CuNiO3 (R-3), (11-26) surface; DFT-r2SCAN; surface energy: 1.43 J m-2
Cu3MoO6 (R3c); DFT-r2SCAN; largest atom-resolved magnetic moment: 0.64 μB; saturation magnetization: 0.11 T; lowest energy among non-FM spin configurations, referenced to FM: -29 meV per magnetic atom